DFT results

When lanthanum-doped Hf0.5Zr0.5O2, monoclinic P21/c polymorph, 6.25% cation-site substitution, 1.56% of O sites vacant as compensation (Hf15Zr15La2O63 SQS supercell, one configuration, matched to the polar phase's (111) plane at +2% biaxial strain, own lowest-energy orientation) is calculated with r2SCAN+rVV10, the average QTAIM atomic charge of La is 2.13 e, the average QTAIM atomic charge of Hf is 2.71 e, the average QTAIM atomic charge of Zr is 2.67 e and the average QTAIM atomic charge of O is -1.35 e.

We ran r2SCAN meta-GGA on an O atom (bonded to 2 In and 2 Zn; 3.86 Å from the defect) at an O vacancy (charge +2; the missing O was bonded to 1 In, 1 Ga and 2 Zn; nearest metals In at 2.2 Å, Ga at 2.4 Å, Zn at 2.4 Å, Zn at 2.5 Å and In at 3.6 Å) in amorphous InGaZnO4 generated with a cooling rate of 270 K/ps (remark: not checked against measurements; a learned potential made the glass; without the cell's charged background, about 0.2 eV higher per unit of positive charge; with the core hole its sign may differ) and found that its O 1s binding energy shift in the initial-state approximation, relative to the O mean in the pristine film is 0.01 eV and its defect-induced initial-state shift in the O 1s binding energy of the same atom is -0.14 eV.

We ran HSE06 ΔSCF on a Si atom (bonded to 3 Si at 2.36 to 2.44 Å and 1 Ge at 2.66 Å; 2.2 Å from the defect's centre; 2.3 Å into the Si0.75Ge0.25 from the interface) at a Ge vacancy (charge 0; 0.5 Å into the Si0.75Ge0.25 from the interface) in a stack of SiO2/Si0.75Ge0.25(001) strained to Si (remark: atoms' shifts narrowly missed their lab check; one small model of the interface; the alloy is an ordered stand-in; atoms move off their sites; the frozen core made Si's shifts 12% too large in test molecules) and found that its Si 2p BE shift vs. the same atom without the defect is 0.34 eV.

When a 5-layer stack of WSe2 in AbA CaC BcB AbA BaB stacking (site order: bottom to top, uppercase = anion) is calculated with DFT-LDA (remark: not checked against measurements; the LDA lacks long-range dispersion), the interlayer binding energy per interface is 12.69 meV/Å^2.

We ran PBE0-D3(BJ)//ωB97X-D3(BJ) on the Cl-loss channel forming SnCl2(OH)⁻ in DEA to gaseous SnCl3(OH) (remark: not checked against measurements) and found that its 0 K thermochemical threshold energy is -0.17 eV.

When the gas-phase ion-pair dissociation e⁻ + MoF2Cl4 → MoFCl4⁺ + F⁻ + e⁻ is calculated with B2GP-PLYP-D3(BJ)//ωB97X-D3(BJ) (remark: not checked against measurements), the 0 K thermochemical threshold energy is 8.73 eV.

When La,Ce-codoped m-ZrO2 (P21/c), 6.25% La and 3.12% Ce per cation site, compensating V_O on 1.56% of O sites (cell and ions relaxed to zero stress, single Zr29La2CeO63 SQS cell) is calculated with DFT-LDA (remark: not checked against measurements), the direction-averaged optical permittivity is 5.37.

We ran PBEsol + Boltzmann transport with a constant mean free path on Hf2PbC MAX phase (r2SCAN-relaxed structure) (remark: the same calculation in r2SCAN missed its lab check; so anisotropic that a polycrystal's value can lie far from the mean) and found that its ordinary low-field Hall coefficient R_H for B ∥ a at 295 K (negative for electrons) is -1.85 ×10⁻¹⁰ m³/C, its ordinary weak-field Hall coefficient at 295 K with the field along the c axis (negative for electron-like carriers) is -1.57 ×10⁻¹⁰ m³/C and its directionally averaged low-field Hall coefficient R_0 at T = 295 K is -1.76 ×10⁻¹⁰ m³/C.

When the reaction Al* + 3 F* + 2 HCOOH(g) → Al vacancy + AlF(HCOO)2(g) + 2 HF(g) at a top Al atom (originally bonded to 2 O and 2 F) on amorphous-phase Al2O3, θ(F) = 7.2 nm⁻² (1.11 nm² supercell) is calculated with RPBE//r2SCAN+rVV10 (remark: r2SCAN+rVV10 missed its lab check on which materials etch; one patch of a glass that a learned potential made; the surface is metastable, as it has a lower form), the total reaction energy per atom removed is 1.86 eV.

When the reaction PhCOOH → C7H5O2* + H* (by O-H scission, opening one of the surface's Si-O bonds; PhCOOH = benzoic acid) on amorphous SiO2 with 4.1 OH per nm² (1.45 nm² cell, gas at 10 Pa) is calculated with transition-state theory on optB88-vdW//r2SCAN+rVV10 (remark: r2SCAN+rVV10 missed its lab check on sticking probabilities; one patch of a glass that a learned potential made; the slab has a lower form; with estimated vibrations), the lg(k/s⁻¹) for the reaction starting from the adsorbed state, 250 °C is 1.7.

When gaseous Ni(C2Me2)(CO)3 (name: (2-butyne)tricarbonylnickel) is calculated with ωB97M-V//ωB97X-D3(BJ) (remark: not checked against measurements), the adiabatic electron affinity (anion is a weakly bound complex of fragments) is 0.47 eV and the E(neutral) − E(anion) at the optimised anion geometry (weakly bound fragments) is 1.08 eV.

When the reaction MoH2Cp2* + H* → MoH2(Cp)* + CpH* on Mo(110) is calculated with rev-vdW-DF2 (remark: the saddle is only one stage's, and another may be higher; DFT didn't follow the whole path), the r(Mo···C) of the scissile bond in the transition structure is 2.52 Å, the C···H distance in the TS geometry (bond making) is 1.49 Å, the magnitude of the TS imaginary frequency with the slab atoms held fixed is 820 cm⁻¹ and the transition-state net Bader charge of the adsorbate is -1.53 e.